We ran r²SCAN on a (001)-oriented Pb$_3$O(OH)$_2$I$_2$ surface [C2/m] (top layer I, then Pb, from the bulk band edges) and found that its electron affinity is 3.23 eV.

When Li2MnBr6 [P-31m] is calculated with HSE06, the calculated layer band gap is 1.44 eV.

When Nd$_\text{Sr}$ in Sr-hardystonite (strontium zinc silicate) is calculated with r2SCAN with HSE06 band edges (remark: further charges may be stable; 4f levels left out), the transition level above valence band (+1/0) is 5.16 eV and the transition level below conduction band (+1/0) is 0.65 eV.

We ran r2SCAN+rVV10 on a random alloy of Sn0.486Ba0.514Te [Fm-3m] and found that its volume is 38.2 Å³ per atom.